DFT results

formula	symmetry	functional	remark	highest zone-center phonon [cm-1]
Ta$_2$VO$_6$	C2/m	CHGNet 0.3.0 (machine-learned potential)	without LO-TO splitting	790
Ti$_3$Rh$_2$Pd	P4/mmm	MACE-MPA-0 (machine-learned potential)	without LO-TO splitting	258
Sc$_2$GeN	P6$_3$/mmc	PET-OMat-S (machine-learned potential)	without LO-TO splitting	459
Mg$_4$Pd$_2$GaAl	P$\bar{6}$m2	PET-OMAD-S (machine-learned potential)	without LO-TO splitting	313
Ti$_3$Rh$_2$Pt$_2$	C2/m	DFT (PBEsol)	without LO-TO splitting	287
WPd$_3$Cu$_2$	P4/mmm	EAM (force field)	doubtful: it relaxed to a cell whose proportions differ from the given one's by over 8%; without LO-TO splitting	223
Hf$_2$Pd$_2$Au	Cmcm	PET-MAD-S 1.6 (machine-learned potential)	doubtful; without LO-TO splitting	166
Cd2SnSiAs4	I-4	DFT (PBEsol)	without LO-TO splitting	369